Computed values

Nd3Ru2B2N3 (space group I4/mmm) by DFT-r2SCAN (remark: 4f moments left out) → magnetic moment 0.00 μ_B/atom
WB31N32 (space group C2) by r2SCAN+rVV10 (remark: the magnetic order is undecided) → magnetic moment 0.00 μ_B/atom
HfTaSe (space group P4/nmm) by rVV10 → magnetic moment 0.00 μ_B/atom
Sn6Fe6Tb (space group Cmcm) by DFT-r2SCAN (remark: 4f moments left out; the magnetic order is undecided) → magnetic moment 0.00 μ_B/atom
spinel In2ZnO4 by DFT-r2SCAN → magnetic moment 0.00 μ_B/atom
Ta8Ti7LaC16 (space group P-1) by DFT-PBEsol → magnetic moment 0.00 μ_B/atom
Sc2CoGa8 (space group P4/mmm) by DFT-r2SCAN → magnetic moment 0.00 μ_B/atom
Al6Pd5 (space group Immm) by DFT-r2SCAN → magnetic moment 0.00 μ_B/atom
ordered Mg0.2Zn0.8Te (space group P3m1) by DFT-r2SCAN → magnetic moment 0.00 μ_B/atom
Ba2Ca2(PO4)2(SeO3) (space group P21/c) by DFT-r2SCAN → magnetic moment 0.00 μ_B/atom
WBi2O6 (space group C2/m) by DFT-r2SCAN → magnetic moment 0.00 μ_B/atom
NaBa3Mg8P8O32 (space group P-1) by r2SCAN0 (remark: the magnetic order is undecided) → magnetic moment 0.02 μ_B/atom
Hf4BC3 (space group Pm-3m) by DFT-r2SCAN → magnetic moment 0.00 μ_B/atom
CsSCN (space group Pnma) by r2SCAN+rVV10 → magnetic moment 0.00 μ_B/atom
NiMo2P (space group C2/m) by DFT-r2SCAN → magnetic moment 0.00 μ_B/atom
CaV2O5 (space group Pmmn) by DFT-HSE06 → magnetic moment 0.00 μ_B/atom